Within r2SCAN meta-GGA, HfZr2Zn2 in P4/mbm, No. 127 is found to have a states at the Fermi level per eV per atom of its element (Hf 5d) of 1.77, a states at the Fermi level per eV per atom of its element (Zr 4d) of 1.54 and a states at the Fermi level per eV per atom of its element (Zn 3d) of 0.038.
Zr2Ta4Sn3C3 in C2/c, No. 15 was studied in r2SCAN meta-GGA, where its states at the Fermi level per eV per atom of its element (Zr 4d) equals 0.73, its states at the Fermi level per eV per atom of its element (Ta 5d) equals 0.83, its states at the Fermi level per eV per atom of its element (Sn 5s) equals 0.042, its states at the Fermi level per eV per atom of its element (Sn 5p) equals 0.23 and its states at the Fermi level per eV per atom of its element (C 2p) equals 0.086.
Within r2SCAN meta-GGA, RuRh6Ga in P4/mmm, No. 123 is found to have a states at the Fermi level per eV per atom of its element (Ru 4d) of 1.13, a states at the Fermi level per eV per atom of its element (Rh 4d) of 0.70, a states at the Fermi level per eV per atom of its element (Ga 4s) of 0.026 and a states at the Fermi level per eV per atom of its element (Ga 4p) of 0.12.
Sc6Co2Zn in Immm, No. 71 was studied in r2SCAN meta-GGA, where its states at the Fermi level per eV per atom of its element (Sc 3d) equals 1.06, its states at the Fermi level per eV per atom of its element (Co 3d) equals 0.61 and its states at the Fermi level per eV per atom of its element (Zn 3d) equals 0.025.
Within r2SCAN+rVV10, Ba2AlSnSe5 in Cmc21, No. 36 is found to have a states at the Fermi level per eV per atom of its element (Ba 5d) of 0.14, a states at the Fermi level per eV per atom of its element (Al 3p) of 0.062, a states at the Fermi level per eV per atom of its element (Sn 5s) of 1.15, a states at the Fermi level per eV per atom of its element (Sn 5p) of 0.14 and a states at the Fermi level per eV per atom of its element (Se 4p) of 0.42.
Within r2SCAN meta-GGA, PtTl2 in I4/mcm, No. 140 is found to have a states at the Fermi level per eV per atom of its element (Pt 5d) of 0.24, a states at the Fermi level per eV per atom of its element (Tl 6s) of 0.064 and a states at the Fermi level per eV per atom of its element (Tl 6p) of 0.32.
Cr6BC3 in Amm2, No. 38 was studied in r2SCAN meta-GGA, where its states at the Fermi level per eV per atom of its element (Cr 3d) equals 0.77, its states at the Fermi level per eV per atom of its element (B 2p) equals 0.10 and its states at the Fermi level per eV per atom of its element (C 2p) equals 0.084.
BaZn3P3 in Pm-3n, No. 223 was studied in r2SCAN meta-GGA, where its states at the Fermi level per eV per atom of its element (Ba 5d) equals 0.010, its states at the Fermi level per eV per atom of its element (Zn 3d) equals 0.017 and its states at the Fermi level per eV per atom of its element (P 3p) equals 0.29.
Within r2SCAN meta-GGA, TaNb5Ru2 in I4/mmm, No. 139 is found to have a states at the Fermi level per eV per atom of its element (Ta 5d) of 0.49, a states at the Fermi level per eV per atom of its element (Nb 4d) of 0.39 and a states at the Fermi level per eV per atom of its element (Ru 4d) of 0.35.
Ni8Au in I4/mmm was studied in r2SCAN meta-GGA, where its states at the Fermi level per eV per atom of its element (Ni 3d) equals 1.30 and its states at the Fermi level per eV per atom of its element (Au 5d) equals 0.22.
Y2RhAuC in P4/mmm was studied in r2SCAN meta-GGA, where its states at the Fermi level per eV per atom of its element (Y 4d) equals 0.32, its states at the Fermi level per eV per atom of its element (Rh 4d) equals 0.23, its states at the Fermi level per eV per atom of its element (Au 5d) equals 0.037 and its states at the Fermi level per eV per atom of its element (C 2p) equals 0.093.
SrAl in Cmcm, No. 63 was studied in r2SCAN meta-GGA, where its states at the Fermi level per eV per atom of its element (Sr 4d) equals 0.56 and its states at the Fermi level per eV per atom of its element (Al 3p) equals 0.85.
LaYIr2Ga4 in Amm2, No. 38 was studied in r2SCAN meta-GGA, where its states at the Fermi level per eV per atom of its element (La 5d) equals 0.90, its states at the Fermi level per eV per atom of its element (La 4f) equals 0.074, its states at the Fermi level per eV per atom of its element (Y 4d) equals 0.87, its states at the Fermi level per eV per atom of its element (Ir 5d) equals 0.45, its states at the Fermi level per eV per atom of its element (Ga 4s) equals 0.052 and its states at the Fermi level per eV per atom of its element (Ga 4p) equals 0.46.
Within r2SCAN meta-GGA, CaYPdAu in Amm2, No. 38 is found to have a states at the Fermi level per eV per atom of its element (Ca 3d) of 0.40, a states at the Fermi level per eV per atom of its element (Y 4d) of 0.99, a states at the Fermi level per eV per atom of its element (Pd 4d) of 0.11 and a states at the Fermi level per eV per atom of its element (Au 5d) of 0.045.
Within r2SCAN+rVV10, Y3Te2S in C2/m, No. 12 is found to have a states at the Fermi level per eV per atom of its element (Y 4d) of 0.61, a states at the Fermi level per eV per atom of its element (Te 5s) of 0.007, a states at the Fermi level per eV per atom of its element (Te 5p) of 0.057 and a states at the Fermi level per eV per atom of its element (S 3p) of 0.026.
Within r2SCAN+rVV10, Y8RhGe3Te4 in R-3m is found to have a states at the Fermi level per eV per atom of its element (Y 4d) of 0.66, a states at the Fermi level per eV per atom of its element (Rh 4d) of 0.21, a states at the Fermi level per eV per atom of its element (Ge 4s) of 0.006, a states at the Fermi level per eV per atom of its element (Ge 4p) of 0.12, a states at the Fermi level per eV per atom of its element (Te 5s) of 0.009 and a states at the Fermi level per eV per atom of its element (Te 5p) of 0.047.